Simulation summary

o-HfO$_{2}$ [Pca2$_{1}$, No. 29], La–Ta defect pair (La$_\text{Hf}$–Ta$_\text{Hf}$), charge -1, spin 1/2, about C1 symmetry, nucleus: Ta with 7 O at 1.94 to 2.26 Å, part of the defect and with the most spin
functional: HSE
remark: transition-metal guests' couplings missed their lab check; much of the isotropic part may be the PAW potential's error; the PAW potential made test molecules' isotropic parts too large; the electron may be partly the host's own; the orbital term is left out, and may be large; the isotropic part lacks core polarization; in a test radical the isotropic part was over 25% off the all-electron value
A$_{iso}$(¹⁸¹Ta): -435 MHz